{"formula": "Ba3Pd2Zn9", "sg": "Immm", "xc": "DFT (r2SCAN)", "absorption of a small sphere in water (400 to 700 nm) [μm²/μm³]": 25, "absorption of a small sphere in water (700 to 1350 nm) [μm²/μm³]": 5.0}
{"formula": "CdHgS2", "sg": "Pnma, orthorhombic", "xc": "r2SCAN+rVV10", "field gradient Vzz (Cd) [×10²¹ V/m²]": 10.9, "field gradient's asymmetry (Cd)": 0.29}
{"formula": "GaInS3", "sg": "P1, triclinic", "xc": "r2SCAN+rVV10", "electron mass (at 4° from the normal to the ab plane) [m_e]": 0.32, "electron mass (across that direction) [m_e]": 0.25}
{"formula": "Na2SiO2(OH)2·5H2O", "sg": "P2_1, monoclinic", "xc": "r2SCAN+rVV10", "shear modulus [GPa]": 17.3, "Young's modulus [GPa]": 45.0, "Poisson ratio": 0.30, "density [g/cm³]": 1.92, "hydrostatic bulk modulus [GPa]": 37.8, "universal anisotropy index": 0.10, "measured": "Na2SiO3(H2O)6 (phase not stated): density = 1.807 g/cm³"}
{"formula": "Y3CeCs4Se8", "sg": "R-3m, rhombohedral", "xc": "hybrid DFT (HSE06)", "calculated band gap [eV]": 2.67}
{"formula": "SnNi6Ge", "sg": "P-6m2, hexagonal", "xc": "DFT (r2SCAN)", "formation energy [eV per atom]": -0.14}
{"formula": "Cu2SeS3", "sg": "Pm", "xc": "DFT (r2SCAN)", "interband ε2 (3 eV)": 6.0, "interband ε2 (5 eV)": 5.5}
{"formula": "C13H9NO4", "sg": "P-1", "xc": "r2SCAN+rVV10", "field gradient Vzz (N) [×10²¹ V/m²]": 1.92, "field gradient's asymmetry (N)": 0.26, "quadrupole coupling size (N) [MHz]": 0.947, "highest NQR line (N) [MHz]": 0.771}